First-principles data

r²SCAN predicts that Cu2TeS3 [Cc] has a ΔHf of -0.14 eV/atom. r²SCAN+U predicts that rhombohedral AgNi2IO6 [#146] has a ΔHf of -0.70 eV/atom. r²SCAN+rVV10 predicts that rhombohedral NaPb2InI6 [#146] has a ΔHf of -0.79 eV/atom. r²SCAN+rVV10 predicts that Ta2Te3S [P-6m2] has a ΔHf of -0.55 eV/atom.